Calculated properties

Task: estimate the HSE06 hybrid DFT result for a H interstitial defect (H_i) in NbRhGe [F-43m, #216] (remark: further charges may be stable).
Answer: transition level ε(+1/-1) measured from the VBM 1.33 eV and transition level ε(+1/-1) measured down from the CBM 0.01 eV